DFT-r2SCAN gives Ba2Sr2Pt3 in C2/m an absorption cross section per unit volume of a small sphere in water from 400 to 700 nm of 17 μm²/μm³ and an absorption cross section per unit volume of a small sphere in water from 700 to 1350 nm of 9.8 μm²/μm³.

DFT-r2SCAN gives Zr2B in #12 an absorption cross section per unit volume of a small sphere in water from 400 to 700 nm of 15 μm²/μm³ and an absorption cross section per unit volume of a small sphere in water from 700 to 1350 nm of 3.7 μm²/μm³.

DFT-r2SCAN predicts that MgZrPtGa in #216 has an absorption cross section per unit volume of a small sphere in water from 400 to 700 nm of 14 μm²/μm³ and an absorption cross section per unit volume of a small sphere in water from 700 to 1350 nm of 5.7 μm²/μm³.

DFT-r2SCAN gives YSc2Zr3N6 in #12 an absorption cross section per unit volume of a small sphere in water from 400 to 700 nm of 40 μm²/μm³ and an absorption cross section per unit volume of a small sphere in water from 700 to 1350 nm of 4.3 μm²/μm³.

DFT-r2SCAN predicts that Ag3Zn6Ga2 in #12 has an absorption cross section per unit volume of a small sphere in water from 400 to 700 nm of 6.7 μm²/μm³ and an absorption cross section per unit volume of a small sphere in water from 700 to 1350 nm of 1.8 μm²/μm³.

DFT-r2SCAN gives MoRu5 in Cm an absorption cross section per unit volume of a small sphere in water from 400 to 700 nm of 6.0 μm²/μm³ and an absorption cross section per unit volume of a small sphere in water from 700 to 1350 nm of 2.8 μm²/μm³.

DFT-r2SCAN predicts that Ti2RhIn in P4/mmm has an absorption cross section per unit volume of a small sphere in water from 400 to 700 nm of 11 μm²/μm³ and an absorption cross section per unit volume of a small sphere in water from 700 to 1350 nm of 3.7 μm²/μm³.

DFT-r2SCAN predicts that Mg5AuGa2 in #55 has an absorption cross section per unit volume of a small sphere in water from 400 to 700 nm of 8.3 μm²/μm³ and an absorption cross section per unit volume of a small sphere in water from 700 to 1350 nm of 2.2 μm²/μm³.